| formula | case | theory | remark | result |
|---|---|---|---|---|
| gas-phase dissociative electron attachment e⁻ + Te(vinyl)Cl → TeCl + C2H3⁻ | - | PBE0-D3(BJ)//ωB97X-D3(BJ) | not checked against measurements | Eth (thermochemical, 0 K) 2.08 eV |
| polar o-Hf0.5Zr0.5O2 co-doped on the cation sublattice with La (12.5%) and Nb (12.5%) | fully relaxed, one Hf12Zr12La4Nb4O64 SQS, uniform shift-across (SA) switching path through Pbcm, O passing through the cation planes | DFT-LDA | not checked against measurements | ferroelectric switching barrier 111.2 meV per formula unit; energy of the switched state referenced to the as-built state, dopants staying on the same sites 4.5 meV per formula unit; half of the polarisation reversal 2P_s along the c-axis 67.8 μC cm⁻² |